Simulation summary

Compound  Space group  Case  Functional  Remark  Result
vanadium tin oxide (VSnO2)  R-3m  (11-20) surface plane, 6.1 Å thick  hybrid DFT (HSE06)  -  net spin moment 0.4 μB/atom
tungsten molybdenum selenide (WMo3Se8)  P-6m2  P substitutional on Se (site 3 of 4), with 12.5% phosphorus  DD-r²SCANH  doubtful  total magnetization of the cell 0.439 Bohr magnetons; highest spin magnetic moment among all atomic sites 0.226 Bohr magnetons